Simulation summary

PBEsol+SOC run on Au1 Cs2 F6 K1 in Fm-3m, no. 225 (remark: doubtful: a missing or small moment may come from starting with too little spin, or none) finished: density of states N(E) averaged over approximately E_F ± 0.2 eV = 1.048 states/eV per atom
PBEsol+SOC run on Si1 Ta1 Ti1 in Fmmm, no. 69 finished: density of states N(E) averaged over approximately E_F ± 0.2 eV = 0.675 states/eV per atom
r²SCAN run on Lu1 Mg1 Zn1 in P-62m, no. 189, in the MgLaZn lattice finished: density of states N(E) averaged over approximately E_F ± 0.2 eV = 0.738 states/eV per atom
DFT-LDA run on Ir2 Mg6 Rh1 in P-3m1, no. 164 finished: density of states N(E) averaged over approximately E_F ± 0.2 eV = 0.327 states/eV per atom
MS1 run on AuIn2 in Fm-3m, -0.8% uniaxial strain along [111] finished: density of states N(E) averaged over approximately E_F ± 0.2 eV = 0.326 states/eV per atom, mean Fermi speed = 11.89 10⁵ m/s, strain energy E_s = -0.246 meV per atom, uniaxial stress (tension positive) = -0.012 GPa
GGA-PBEsol run on W2CoNi in Pmm2, on the lattice of W2RuNi finished: density of states N(E) averaged over approximately E_F ± 0.2 eV = 0.764 states/eV per atom, mean Fermi speed = 3.558 10⁵ m/s
HSE run on Ga1 O1 Sc2 Y1 in P4/mmm, no. 123 finished: density of states N(E) averaged over approximately E_F ± 0.2 eV = 0.595 states/eV per atom
SOGGA run on Co1 Cu2 Sn2 in P-6m2, no. 187 finished: density of states N(E) averaged over approximately E_F ± 0.2 eV = 0.377 states/eV per atom
GGA-PBEsol run on Ni6GaAs in P4/mmm finished: density of states N(E) averaged over approximately E_F ± 0.2 eV = 0.680 states/eV per atom, G_Hill = 90.02 GPa, Hill Young's modulus E_H = 236.7 GPa, elastic constant C11 = 298.1 GPa, elastic constant C12 = 172.7 GPa, elastic constant C13 = 168.5 GPa
r2SCAN+SOC run on Mo1 N1 Ti1 in P4/nmm, no. 129 finished: density of states N(E) averaged over approximately E_F ± 0.2 eV = 0.556 states/eV per atom
r²SCAN run on Al1 As1 Ga2 P2 in P-3m1, no. 164, P = 1.5 GPa finished: density of states N(E) averaged over approximately E_F ± 0.2 eV = 0.384 states/eV per atom
DFT-LDA run on ordered SrCd2Al0.5In0.5Si in C2, no. 5 finished: density of states N(E) averaged over approximately E_F ± 0.2 eV = 0.234 states/eV per atom